{"formula": "orthorhombic La2 P1 Pt6 Zn1", "sg": "Pmmn", "xc": "DFT (r2SCAN)", "heat of formation [eV per atom]": -1.01}